First-principles data

We ran r2SCAN+rVV10 on the etch step (*O)3Si(OH) + HF(g) → (*O)3SiF + H2O(g) (HF replacing OH, with a neighbouring group of the surface as the proton's relay) on amorphous SiO2 surface with an OH density of 4.1 nm⁻² (at a site where one Si atom starts bonded to O at 1.59, O at 1.61, O at 1.64, O at 1.65 Å, 1.45 nm² cell) (remark: one patch of a glass that a learned potential made; one site of one small amorphous model; the surface is metastable, as it has a lower form) and found that its r(Si–F) for the newly formed bond, product is 1.58 Å and its r(O–H) for the newly formed bond, product is 0.96 Å.
When the etch step (*Si)2(*SiF)SiF + HF(g) → (*Si)2SiF2 + *SiHF (HF breaking the Si-Si dimer bond; biaxially strained by -2%) on (2×1)-reconstructed Si(100) surface with each dimer atom capped by a single F (1.14 nm² cell) is calculated with r2SCAN+rVV10, the length of the new silicon–fluorine bond in the reaction product is 1.59 Å and the length of the new silicon–hydrogen bond in the reaction product is 1.47 Å.
When the etch step (*Ge)(*GeH)(*Si)Si(OH) + HF(g) → (*Ge)(*GeH)SiF(OH) + *SiH (HF breaking the Si-Si back bond) on (100) surface of Si0.5Ge0.5 whose dimers each carry OH on silicon and H on germanium, on alternate sides of the row (at the Si that starts bonded to O at 1.66, Si at 2.36, Ge at 2.40 and Ge at 2.47 Å, whose 2.36 Å bond breaks, 1.22 nm² cell) is calculated with r2SCAN+rVV10 (remark: one random arrangement of the alloy), the length of the new silicon–fluorine bond in the reaction product is 1.61 Å and the length of the new silicon–hydrogen bond in the reaction product is 1.49 Å.
When the etch step (*N)2(*NH)SiF + HF(g) + HF(g) → (*N)2SiF2···*NH2 + HF(g) (HF adding across the Si-N back bond (to *NH), with a second HF as the proton's relay) on β-Si3N4(0001) with 6.0 × 10¹⁴ OH/cm² and 6.0 × 10¹⁴ NH/cm² (1.50 nm² cell) is calculated with r2SCAN+rVV10 (remark: the surface is metastable, as it has a lower form), the length of the new silicon–fluorine bond in the reaction product is 1.70 Å and the length of the new nitrogen–hydrogen bond in the reaction product is 1.03 Å.